First-principles data

compound & symmetry & case & theory & remark & defect formation energy [eV] \\
\hline
AlTi$_2$N & #160 & neutral Ti-site vacancy (VTi) (site 1 of 2), 28-atom cell, from the pure elements & HSE06 & doubtful: it includes the strain energy of another functional's geometry & 3.68 \\
Sn$_2$Si$_6$C$_7$Ge & #8 & neutral antisite Ge on the Sn sublattice (GeSn) (site 1 of 2), 32-atom cell, from the pure elements & r2SCAN & - & -1.06 \\
HfZrTi3N5 & R3m & neutral Ti-on-Hf antisite, 40-atom cell, from the pure elements & PBEsol & - & -0.11 \\
H8CdCuO4Cl4 & P-1 & neutral Cd interstitial, 36-atom cell, from the pure elements & SOGGA11 & doubtful: it includes the strain energy of another functional's geometry & -0.16 \\
Al$_3$Zn$_4$MgCa$_2$ & #115 & neutral antisite Ca on the Al sublattice (CaAl) (5-fold site), 30-atom cell, from the pure elements & HSE06 & doubtful: it includes the strain energy of another functional's geometry & 1.56 \\
TaZrK$_2$O$_6$ & #225 & neutral K-site vacancy (VK), 30-atom cell, from the pure elements & r2SCAN & - & 5.29 \\
CoY$_2$LaSr & #123 & neutral antisite Y on the Sr sublattice (YSr), 30-atom cell, from the pure elements & WC & doubtful: it includes the strain energy of another functional's geometry & 0.36 \\
NiZr$_3$Hf$_3$Sb$_2$ & #157 & neutral Zr-site vacancy (VZr), 27-atom cell, from the pure elements & MACE-MPA-0 (machine-learned potential) & - & 2.38 \\
ScMgNO & #123 & neutral Mg-site vacancy (VMg), 32-atom cell, from the pure elements & r2SCAN & - & 6.08 \\
Ca2PdCuAl4 & Amm2 & neutral Al vacancy (12-fold site), 32-atom cell, from the pure elements & SOGGA11 & doubtful: it includes the strain energy of another functional's geometry & 1.58 \\
AuNiCa$_2$N & #123 & neutral antisite Au on the Ni sublattice (AuNi), 30-atom cell, from the pure elements & LDA & doubtful: it includes the strain energy of another functional's geometry & 0.72 \\
NbY$_3$O$_7$ & #20 & neutral Nb-site vacancy (VNb), 44-atom cell, from the pure elements & SOGGA11 & doubtful: it includes the strain energy of another functional's geometry & 15.53 \\